Simulation summary

crystal; symmetry; system; method; remark; result; experiment
tetragonal titanium hydride; -; -; PBE; -; formation energy -0.5 eV/atom; formation enthalpy -144.3 kJ/mol (298.15 K)
Sn2C3Si3; Pm; -; PBEsol; -; density of electronic states g(E) within roughly 0.2 eV on either side of the Fermi level 0.252 states/eV per atom; -
Zn3S2Se; P3m1, no. 156; -; PBE; -; harmonic mean of the directional hole effective masses 0.332 mₑ; -
Ti3NbCo8; R3m; -3% biaxial strain in the (11-20) plane; PBEsol; -; "unit-cell parameter a 4.580 Å; cell length c 22.13 Å; volumetric mass density 8.550 g/cc; average nearest-neighbour interatomic distance 2.390 Å; minimum distance from Nb to its nearest neighbors 2.656 Å; largest Nb–ligand distance in the first coordination shell 2.880 Å"; -
Cd2SSe; P3m1, no. 156; -; PBE0@PBE; -; computed lowest direct band-gap energy E_dir 2.218 eV; -
FeNi2; I4/mmm, no. 139; -; rev-vdW-DF2; -; average volume per atom 11 Å³/atom; -
W2S3Se; -; ultrathin sheet, +3% uniaxial strain along a shortest lattice vector; LDA; -; "E_strain 10.54 meV per atom; 2D uniaxial stress σ (positive in tension) 3.902 N/m"; -
TiMoRu2; P4/mmm, no. 123; -; MACE-MPA-0 (machine-learned potential); without LO-TO splitting; highest Γ-point phonon frequency 267 cm^-1; -